Simulation summary

LDA on r²SCAN+rVV10 geometries predicts that a free-standing (112) slab of tetragonal (P42/nmc) HfO2 with 10 cation layers (orientation given in the axes of a 3.6 × 3.6 × 5.2 Å cell, both faces clean) (remark: not checked against measurements) has an energy of the crystal that it was cut from relative to the bulk monoclinic (P21/c) phase of 114.6 meV per cation.